Calculations on the Nb<sub>8</sub>Mn<sub>12</sub>Be<sub>3</sub>Al(010) surface in P2/m, No. 10 with r2SCAN yield a surface energy of 2.19 J m⁻². Calculations on the (211) surface of Fe11Co2Pd3 in Pm-3m with r2SCAN yield a surface energy of 2.31 J m⁻². With r2SCAN, we obtain for the CsZr<sub>3</sub>F<sub>13</sub>(10-11) surface in P6<sub>3</sub>mc, No. 186 a surface energy of 0.31 J m⁻². With r²SCAN+rVV10, we obtain for the (001) surface of Be2SiSe4 in I-4 (remark: may be polar) a surface energy of 1.27 J m⁻². With r2SCAN, we obtain for the MnB<sub>4</sub>(101) surface in Pnnm, No. 58 a surface energy of 2.06 J m⁻². With r2SCAN, we obtain for the (101) surface of WNiB in Pnma (no spin) a surface energy of 3.44 J m⁻². Calculations on the KFeS<sub>2</sub>(110) surface in C2/c, No. 15 with r2SCAN yield a surface energy of 0.18 J m⁻². With r2SCAN, we obtain for the Cs<sub>4</sub>CuAlTe<sub>4</sub>(010) surface in I222, No. 23 a surface energy of 0.11 J m⁻². With r2SCAN, we obtain for the Rb<sub>6</sub>Co<sub>2</sub>O<sub>7</sub>(110) surface in P2<sub>1</sub>/c, No. 14 (remark: may be polar) a surface energy of 0.38 J m⁻². Calculations on the (100) face of Cu1 Fe3 Li1 Se4 in P4̄3m with r2SCAN yield a surface energy of 0.55 J m⁻². With r2SCAN, we obtain for the NaFeS<sub>2</sub>(213) surface in I-42d, No. 122 (remark: may be polar) a surface energy of 0.60 J m⁻². Calculations on the Li<sub>2</sub>Mn<sub>2</sub>GeO<sub>5</sub>(100) surface in P2<sub>1</sub>, No. 4 with r2SCAN yield a surface energy of 0.92 J m⁻². Calculations on the SrCdSn(0001) surface in P6<sub>3</sub>mc, No. 186 with r²SCAN+rVV10 yield a surface energy of 0.83 J m⁻². Calculations on the (101) surface of CeCoB4 in P4/mmm with r2SCAN yield a surface energy of 2.41 J m⁻². Calculations on the LiMnAs(111) surface in F-43m, No. 216 with r2SCAN (remark: may be polar) yield a surface energy of 0.68 J m⁻². With r2SCAN, we obtain for the ZrTiVMn<sub>3</sub>(12-32) surface in R3m, No. 160 a surface energy of 2.16 J m⁻². With r2SCAN, we obtain for the CoNbTe<sub>2</sub>(100) surface in P2<sub>1</sub>/c, No. 14 a surface energy of 0.05 J m⁻². Calculations on the Sc<sub>6</sub>Os<sub>7</sub>Al<sub>16</sub>(100) surface in Fm-3m, No. 225 with r2SCAN yield a surface energy of 1.95 J m⁻². With r²SCAN+rVV10, we obtain for the CuGa<sub>2</sub>PS<sub>2</sub>(001) surface in I-4m2, No. 119 (remark: may be polar) a surface energy of 1.57 J m⁻². Calculations on the (001) surface of SiO2 in C2 with r²SCAN+rVV10 yield a surface energy of 1.36 J m⁻². When SiO2 (phase not stated) is measured, the mean surface energy is 0.287 J/m². With r2SCAN, we obtain for the (001) surface of CdHf2O5 in Cmcm a surface energy of 1.01 J m⁻². Calculations on the (101) surface of Cu3Zn2Ga3S8 in P-4 with r2SCAN yield a surface energy of 0.67 J m⁻². With r²SCAN+rVV10, we obtain for the NbMn<sub>2</sub>(211) surface in I4/mmm, No. 139 a surface energy of 2.52 J m⁻². With PBEsol, we obtain for the V<sub>4</sub>BeC<sub>4</sub>(100) surface in I4/m, No. 87 a surface energy of 2.04 J m⁻². Calculations on the NaSrMgBiSe(001) surface in P4/nmm, No. 129 with r²SCAN+rVV10 yield a surface energy of 0.37 J m⁻². Calculations on the (010) surface of Sn2B2O7 in C2/m with r2SCAN yield a surface energy of 1.04 J m⁻². Calculations on the Cs<sub>4</sub>MnCl<sub>6</sub>(201) surface in P4/mnc, No. 128 with r²SCAN+U+rVV10 (remark: perhaps lowered by a distortion) yield a surface energy of 0.26 J m⁻². Calculations on the KClF<sub>4</sub>(100) surface in I4/mcm, No. 140 with r2SCAN yield a surface energy of 0.17 J m⁻². With r2SCAN, we obtain for the (11-22) surface of alpha-NiS in P63/mmc (remark: may be polar) a surface energy of 1.05 J m⁻². With r2SCAN, we obtain for the PbHf<sub>2</sub>O<sub>2</sub>(103) surface in I4/mmm, No. 139 a surface energy of 0.96 J m⁻². With r²SCAN+rVV10, we obtain for the (100) surface of NaSb in P21/c a surface energy of 0.26 J m⁻². Calculations on the (211) surface of Ti6Al2N in I4/mmm with r2SCAN yield a surface energy of 2.19 J m⁻².